Calculated properties

The reaction Hf(NMe2)4 → Hf(NMe2)3* + NMe2* (Hf(NMe2)4 = tetrakis(dimethylamido)hafnium) at a full inhibitor layer of pentanenitrile (bound by BuCN → C5H8N* + ½ H2; 2.5 per nm²) on clean Ru(0001) surface (1.57 nm² supercell) was studied in rev-vdW-DF2//r²SCAN+rVV10 (remark: not checked against measurements; an unconfirmed saddle; the inhibitors move aside, over an unknown barrier), where its transition-state energy (relative to the separated reactants) equals 0.88 eV, its activation barrier (from the adsorbed state) equals 1.57 eV and its shift of the transition-state energy by the inhibitor (inhibited less uninhibited surface, each at its best site) equals 3.44 eV. The reaction O-[C3H9Si]* + GaMe3 → O-GaMe2* + [C3H9Si]Me (GaMe3 = trimethylgallium) at a full inhibitor layer of (dimethylamino)trimethylsilane (bound by SiMe3(NMe2) + H* → SiC3H9* + C2H7N; 2.8 per nm²), less one molecule per cell, on a-SiO2 with a surface OH coverage of 4.1 per nm² (1.45 nm² supercell) was studied in rev-vdW-DF2//r²SCAN+rVV10 (remark: not checked against measurements; one patch of a glass that a learned potential made; the slab has a lower form), where its transition-state energy (relative to the separated reactants) equals 1.72 eV and its activation barrier (from the adsorbed state) equals 2.20 eV. Within transition-state theory on rev-vdW-DF2//r²SCAN+rVV10, the reaction [C6H6N]* + Ru(cymene)(chd) → [C6H6N]Ru(cymene)* + chd (Ru(cymene)(chd) = (1,3-cyclohexadiene)(p-cymene)ruthenium) at a full inhibitor layer of aniline (bound by aniline → C6H6N* + ½ H2; 4.5 per nm²), less one molecule per cell, on bare (100) face of TiN (surface cell area 1.78 nm², p = 10 Pa) (remark: not checked against measurements; a spectator ligand has slipped on or left its metal; an unconfirmed saddle; its electronic state is in doubt; with estimated vibrations) is found to have a Arrhenius activation energy of the reaction from the adsorbed state (250 °C) of 2.74 eV and a log10 of the rate constant of the reaction from the adsorbed state in s⁻¹ (250 °C) of -13.8. The reaction [C2H3O2]* + HfCl4 → Cl* + [C2H3O2]HfCl3* at a full inhibitor layer of acetic acid (bound by AcOH → C2H3O2* + ½ H2; 7.2 per nm²) on clean Pt(111) surface (surface cell area 1.67 nm², p = 10 Pa) was studied in transition-state theory on rev-vdW-DF2//r²SCAN+rVV10 (remark: not checked against measurements; an inhibitor lifts off the surface, over an unknown barrier; an unconfirmed saddle; includes a rearrangement of the surface; with estimated vibrations), where its log10 of the reverse rate constant in s⁻¹ (250 °C) equals 2.3 and its log10 of the forward rate per site in s⁻¹, ignoring the reverse reaction (250 °C) equals 3.1.